Simulation summary

DFT-r2SCAN gives a Ni₃Ge(100) slab (space group I4/mmm) (5.4 Å thick film) a surface formation energy of 2.0 J/m^2. HSE06+BSE predicts that BaN₃Br (space group P2₁/m) has a median of the optical transition energies of 8.204 eV. HSE12s gives the (100) surface of Sr2MnO3F (space group P4/nmm) (9.5 Å film) (remark: not the ground state) a magnetic moment of 0.6 μ_B/atom. EAM (force field) predicts that MgAg2Cu (space group I4/mmm) has a K0 of 99 GPa. Experimentally, undoped ZnGeAs2 (chalcopyrite, I-42d) has a band gap of 1.15 eV (at Γ). HSEsol predicts that a Cr-on-Ge substitution in chalcopyrite ZnGeAs₂ (space group I4̄2d) (site fraction 1/8) has a theoretical widest gap in the density of states around EF of 0.441 eV, a theoretical gap between the highest occupied and lowest unoccupied levels of 0.441 eV, a net spin magnetisation per cell of 2 Bohr magnetons and a largest atomic spin magnetic moment of 3.011 Bohr magnetons. DFT-HSE06 predicts that an AlB₃As₄(112̄0) slab (space group R3m) (7.0 Å thick film) (remark: doubtful: this k-mesh is coarse for a metal) has an ionization potential of 5.6 eV. HISS gives Ti₃IrRh₂ (space group P4/mmm) a DOS near EF (about ±0.2 eV) of 0.590 states/eV per atom. MACE-MPA-0 (machine-learned potential) gives a RuCo₂Ni₂Al₅(110) slab (space group P4mm) (8.2 Å thick film) a surface formation energy of 1.9 J/m^2. SG4 gives a ScAu₅(101̄0) slab (space group P6̄2m) (13.0 Å thick film) a workfunction of 4.6 eV. DFT-r2SCAN gives Ga substituting for Hg in MgCd2HgTe4 (space group I-42m) (1 in 4) (remark: doubtful) a net spin magnetisation per cell of 0.500 Bohr magnetons and a largest atomic spin magnetic moment of 0.130 Bohr magnetons. DFT-HSE06 gives a Co₂GaGe₂(0001) slab (space group P3̄m1) (9.4 Å thick film) a theoretical bandgap of 0.0 eV. HSE12s gives a neutral vacancy on the Mo sublattice (next to 10 Si) in W₂Mo₂GeSi₇ (space group P4mm) (cell size N_atoms = 48) a DOS near EF (about ±0.4 eV) of 0.099 states/eV per atom. DFT-HSE06 gives a neutral Mg vacancy in MgGa12 (space group Im-3) (52-atom cell, Mg-rich) (remark: doubtful: it includes the strain energy of another functional's geometry) an energy of formation of 0.0 eV. DFT-HSE06 predicts that Ti substituting for Sc in ScNbAs (space group P4/nmm) (1 in 8) has an energy of substitution of 0.7 eV. DFT-HSE06 predicts that Cd₂SeTe (space group Cm) has a theoretical bandgap of 1.1 eV. DFT-PBEsol predicts that a Ru-on-Ti substitution in geikielite (MgTiO₃) (site fraction 1/14) has a net spin magnetisation per cell of 2 Bohr magnetons and a largest atomic spin magnetic moment of 1.200 Bohr magnetons. PBEsol+SOC predicts that BaSrTiRuO6 (space group F-43m) has a theoretical bandgap of 0.0 eV. DFT-PBEsol gives an Al-on-Zn substitution in Gd₂ZnO₄ (space group C2/m) (site fraction 1/4) a lattice parameter a of 13.27 Å, a b lattice parameter of 3.659 Å, a cell length c of 9.593 Å, a ⟨dNN⟩ (dopant site, 2-fold coordination) of 1.759 Å and a relative change in volume per atom of 0.196 %. r2SCAN+SOC predicts that Cs3KAg2SbAs (space group Pm) has an average volume per atom of 38 Å^3/atom. MACE-MPA-0 (machine-learned potential) gives Fe₃NiGa₁₂ (space group Amm2) a vt (polycrystal) of 2.709 km/s and a Debye temperature (elastic) of 356.5 K. r2SCAN-L predicts that a neutral N interstitial in YCu₃Al₂ (space group P6/mmm) (cell size N_atoms = 36) has a DOS near EF (about ±0.4 eV) of 0.412 states/eV per atom. DFT-PBEsol predicts that the (010) surface of PdTeSe (space group P21/m) (7.8 Å film) has a DOS near EF (about ±0.2 eV) of 0.555 states/eV per atom. DFT-r2SCAN gives a neutral vacancy on the Pb sublattice (site 4 of 5) in Pb₅CdS₃Se₃ (space group Pmm2) (cell size N_atoms = 24) a mean outward relaxation of the nearest neighbours around the defect of 0.152 Å and a maximum host-atom displacement Δr_max of 0.299 Å. HISS gives the (010) surface of CsPbAs (space group R3m) (6.5 Å film) a theoretical bandgap of 0.9 eV.